First-principles data

ScIr3B [Pm-3m] / r2SCAN / net magnetic moment μ 0.00 μB per atom